r2SCAN ΔSCF on r2SCAN+rVV10 geometries predicts that a surface N atom (bonded to H and Si, and to Sb of the adsorbate; accepting an H bond from N, donating an H bond to N; level with the adsorbate-free surface's top heavy atom) beside the adsorbed product of the step N-H* + Sb(OEt)3 → N-Sb(OEt)2* + EtOH on β-Si3N4(0001) with 6.0 NH2 and 6.0 NH per nm² (coverage 0.67 per nm²) (remark: its lab check passed, but had no case like this; the product may have lower forms; less sure, as electrons probably drifted into a level that the hole pulls down) has a N 1s core-level binding energy (CLBE, from the surface's pre-adsorption vacuum level, aligned to one measured peak) of 401.24 eV, a ΔE_B(N 1s) relative to the substrate line of 0.82 eV and a ΔBE_final(N 1s) vs. substrate peak of 0.06 eV.